Calculated properties

monoclinic KNbS4 (#15); r2SCAN+SOC; spin splitting of the valence band 0.00 meV; coefficient α of the SOC-induced valence-band spin splitting 0.00 eV Å; spin-splitting energy ΔE (CB) 0.00 meV; conduction-band spin-splitting coefficient α 0.00 eV Å